Cu4NbIn in F-43m, #216 by r²SCAN (remark: without LO-TO splitting) -> highest zone-center phonon frequency 319 cm-1
Sc2Te2Se in Cc, +4.5% shear strain between [010] and [001] by r²SCAN (remark: without LO-TO splitting) -> highest zone-center phonon frequency 276 cm-1
P2SSe2 in C2/m, #12 by PET-OMAD-S+D3(BJ) (machine-learned potential) (remark: doubtful: it relaxed to a cell whose proportions differ from the given one's by over 8%) -> lowest optical phonon at the zone centre (negative if imaginary) 75.04 cm⁻¹
HFeO2 in P1 by rVV10 -> net magnetic moment 0.00 μB/atom
Y2Ni4Ge2SbAs in Amm2 by GGA-PBEsol -> longitudinal speed of sound in a polycrystal 4.892 km/s, transverse speed of sound in a polycrystal 2.385 km/s, elastic Debye temperature 313.7 K
ScSbO4 in Cmmm, #65, biaxial ε∥ = -2%, (010) plane by HSE -> calculated band gap 3.84 eV
Si2GeSn in P-4m2 by PET-OMAD-S (machine-learned potential) -> formation energy 0.10 eV/atom
CuRhRuNb in Pmmm, #47 by HSE (remark: without LO-TO splitting) -> highest zone-center phonon frequency 238 cm-1
MgCd5S6 in C222 by r²SCAN (remark: without LO-TO splitting) -> highest zone-center phonon frequency 346 cm-1
WRe3S6Te2 in P3m1 by PBEsol+SOC -> density of states within about 0.4 eV of the Fermi level 0.550 states/eV per atom, largest spin moment on one atom 0.181 μB, largest orbital moment on one atom, in size 0.081 μB
Tl3Pd2 in P-3m1, #164 by HSE -> volume 22.3 Å³/atom
huanzalaite (WMgO4), +2% (001) biaxial strain, out-of-plane dimension fixed by GGA-PBEsol (remark: without LO-TO splitting) -> highest zone-center phonon frequency 878 cm-1; vs lab value: unstrained WMgO4 (wolframite, P2/c): highest zone-centre phonon = 916.8 cm⁻¹ (298 K, highest Raman-active mode, Ag; infrared modes not listed, Raman spectroscopy)
Zr2RuRh in Fm-3m by r²SCAN -> density 9.177 g/cm³, mean distance to the nearest neighbour 2.832 Å, lattice constant a 6.540 Å, mean distance from the Zr site to its 8 nearest neighbours 2.832 Å
Al2Co3Ge in Cmmm, #65 by HSE (remark: without LO-TO splitting) -> highest zone-center phonon frequency 362 cm-1
SnO in P2_13, #198 by GGA-PBEsol -> lowest optical phonon at the zone centre (negative if imaginary) 81.87 cm⁻¹, mean lattice thermal conductivity at 300 K 4.768 W/(m K), mean lattice thermal conductivity at 300 K with a single isotope of each element 4.852 W/(m K)
ZrZn2O4 in Imma, #74 by PBEsol+U -> volume 11.8 Å³/atom
Ga2Au2ScCa in P-3m1, #164, lattice parameters set to SrScAu2Ga2 values by r²SCAN -> lowest optical phonon at the zone centre (negative if imaginary) 58.43 cm⁻¹
Cu2TeF6 in P-31m by LDA+U -> lowest optical phonon at the zone centre (negative if imaginary) 72.88 cm⁻¹
SnLiBa in P6_3/mmc, #194 by GGA-PBEsol -> lowest optical phonon at the zone centre (negative if imaginary) -32.26 cm⁻¹
InBAl3Sb5 in Imm2, #44 by LDA (remark: doubtful: it includes the strain energy of another functional's geometry) -> formation energy 0.11 eV/atom
GaAlW2S8 in Cm, #8 by rev-vdW-DF2 -> formation energy -0.75 eV/atom
ScCuSe2 in Pmm2, #25, at 0.5 GPa by r2SCAN0 -> calculated band gap 3.13 eV
Sn2CaS3 in P-3m1, #164 by r²SCAN -> formation energy -1.05 eV/atom
HfO2 in Pbcn, #60 by DD-RSH-CAM -> calculated band gap 7.62 eV; vs lab value: HfO2 (amorphous): band gap = 5.7 eV (electron energy loss spectroscopy)